Calculated properties

According to DFT-PBEsol, a neutral C vacancy in MgCoNi2C (space group P4/mmm) (30-atom cell) has a density of states within about 0.4 eV of the Fermi level of 0.590 states/eV per atom.